Calculated properties

compound & space group & case & theory & remark & result \\
\hline
AgTeF6 & Fm-3m & - & DFT (PBEsol) & without LO-TO splitting & ω_max(Γ) 458 cm^-1 \\
La6Sc3CoPt5 & C2/m & far pair & HSE06 hybrid DFT & - & N(E) within ~0.4 eV of EF 0.784 states/eV per atom \\
Mn5Al & Cmmm & - & DFT (PBEsol) & - & a 3.881 angstrom; lattice constant b 8.800 angstrom; unit-cell edge length c 3.885 angstrom; crystal density 7.550 g/cm^3; mean NN distance 2.379 angstrom; shortest interatomic distance d_min 2.323 angstrom \\
Zr3O & P6322 & Bi substituting for Zr, 1 in 18 & r2SCAN-L & - & N(E) within ~0.4 eV of EF 0.696 states/eV per atom \\